Simulation summary

Ti8Si (I4/mmm, #139) by TM -> density of states within about 0.2 eV of the Fermi level 1.230 states/eV per atom
RhPdO2 (R-3m), (10-10) surface, 3.5 Å film by DFT-PBEsol -> density of states within about 0.2 eV of the Fermi level 0.970 states/eV per atom
IrCo2Ni (P-6m2, #187), (11-20) face, film 3.9 angstroms in thickness by DFT (LDA) -> density of states within about 0.2 eV of the Fermi level 1.782 states/eV per atom, spin polarisation near the Fermi level -42.80 %, largest spin moment on one atom 1.938 μB
Mg2Ru2P (P4/mbm, #127), (1 0 0) face, film 6.0 angstroms in thickness by DFT (LDA) (remark: doubtful) -> density of states within about 0.2 eV of the Fermi level 0.617 states/eV per atom
LaRhP (P63/mmc, #194) by MS1 -> density of states within about 0.2 eV of the Fermi level 0.841 states/eV per atom
Sc5HfZn6, (010) film, about 14 Å thick ({110} on the underlying cubic axes), with Lu for the outermost Sc by vdW-DF -> density of states within about 0.2 eV of the Fermi level 1.018 states/eV per atom
In2AlPAs2 (P-3m1, #164), (10-10) face, film 13.4 angstroms in thickness by hybrid DFT (HSE06) -> density of states within about 0.2 eV of the Fermi level 0.186 states/eV per atom
BaAuZnGa2 (I-4m2, #119) by N12 -> density of states within about 0.2 eV of the Fermi level 0.633 states/eV per atom
Co2CuAl3 (P4/mmm, #123), (1 1 0) face, film 8.0 angstroms in thickness by DFT (r2SCAN) -> density of states within about 0.2 eV of the Fermi level 0.563 states/eV per atom
KPtF6 (R-3m, #166), (11-20) face, film 3.8 angstroms in thickness by hybrid DFT (HSE06) (remark: doubtful: the cells may be in different spin or electronic states, so their differences needn't come from the stated change) -> density of states within about 0.2 eV of the Fermi level 0.508 states/eV per atom
Cu2InSn (Pmmn, #59), (1 0 0) face, film 8.2 angstroms in thickness by HISS+SOC (remark: doubtful) -> density of states within about 0.2 eV of the Fermi level 0.349 states/eV per atom
Fe5Pt4Pd (P4/mmm, #123), (1 0 1) face, film 10.6 angstroms in thickness by hybrid DFT (HSE06) -> density of states within about 0.2 eV of the Fermi level 0.346 states/eV per atom, spin polarisation near the Fermi level -33.15 %, largest spin moment on one atom 3.647 μB